DFT results

We ran r2SCAN+D3(BJ) on Mg₃CdO₄ (Pmmm) (+1.5% uniaxial strain along [100]) and found that its strain energy per atom is 1.884 meV/atom and its applied uniaxial stress (σ > 0 for tension) is 3.875 GPa.
We ran CAM-B3LYP on In₃GaPSb₃ (Pm) (+1.5% shear strain between [001] and [010]) and found that its strain energy per atom is 0.889 meV/atom and its shear stress component is 0.620 GPa.
When hexagonal diamond Si (P63/mmc) (-1% uniaxial strain along [0001]) is calculated with PET-MAD-S 1.6 (machine-learned potential), the strain energy per atom is 1.111 meV/atom and the applied uniaxial stress (σ > 0 for tension) is -1.802 GPa.
When orthorhombic SiS2 (Ibam) (-3% uniaxial strain along [100]) is calculated with optPBE-vdW, the strain energy per atom is 0.575 meV/atom and the applied uniaxial stress (σ > 0 for tension) is -0.202 GPa.
We ran WC on Ca2MgPAs (Cmc21) (+0.8% biaxial strain in the (010) plane) and found that its strain energy per atom is 0.941 meV/atom and its half-trace of the in-plane stress tensor (compression negative) is 0.771 GPa.
We ran DFT (r2SCAN) on Mg₃Zn₂S₃Se₂ (R3m) (-0.75% uniaxial strain along [1-100]) and found that its strain energy per atom is 0.270 meV/atom and its applied uniaxial stress (σ > 0 for tension) is -0.504 GPa.
We ran MACE-MPA-0 (machine-learned potential) on gallium monoxide (Imm2) (+1% uniaxial strain along [010], other dimensions held) and found that its strain energy per atom is 0.614 meV/atom and its applied uniaxial stress (σ > 0 for tension) is 1.242 GPa.
We ran DFT (PBEsol) on SrCu2O2 (I41/amd) (+1.5% biaxial strain in the (001) plane, other dimensions held) and found that its strain energy per atom is 2.513 meV/atom and its half-trace of the in-plane stress tensor (compression negative) is 2.094 GPa.
We ran DFT (LDA) on KTaO3 (Pm-3m) (+1.5% uniaxial strain along [110], other dimensions held) and found that its strain energy per atom is 3.481 meV/atom and its applied uniaxial stress (σ > 0 for tension) is 5.932 GPa.
We ran DFT (r2SCAN) on GaIn₄P₂As₃ (Imm2) (+3% biaxial strain in the (001) plane) and found that its strain energy per atom is 12.50 meV/atom and its half-trace of the in-plane stress tensor (compression negative) is 2.468 GPa.
When Cu₂InGaSe₄ (I4̄) (+2% uniaxial strain along [110], other dimensions held) is calculated with DFT (r2SCAN), the strain energy per atom is 3.070 meV/atom and the applied uniaxial stress (σ > 0 for tension) is 2.078 GPa.
When zinc-blende mercury telluride (-1.5% uniaxial strain along [110], other dimensions held) is calculated with DFT (PBEsol), the strain energy per atom is 1.550 meV/atom and the applied uniaxial stress (σ > 0 for tension) is -0.972 GPa.
We ran MACE-MPA-0 (machine-learned potential) on GaAlNP (R3m) (-1% biaxial strain in the (0001) plane) and found that its strain energy per atom is 1.791 meV/atom and its half-trace of the in-plane stress tensor (compression negative) is -1.820 GPa.
When CsRbSn₂O₃ (R3̄m) (-0.8% biaxial strain in the (10-10) plane) is calculated with DFT (PBEsol), the strain energy per atom is 0.542 meV/atom and the half-trace of the in-plane stress tensor (compression negative) is -0.450 GPa.
We ran AM05 on Mg₂CdHg₄S₇ (R3m) (+1.5% biaxial strain in the (0001) plane, other dimensions held) and found that its strain energy per atom is 4.552 meV/atom and its half-trace of the in-plane stress tensor (compression negative) is 1.885 GPa.
When Ta2O5 (Pmmn) (-3% biaxial strain in the (001) plane) is calculated with DFT (r2SCAN), the strain energy per atom is 38.16 meV/atom and the half-trace of the in-plane stress tensor (compression negative) is -14.35 GPa.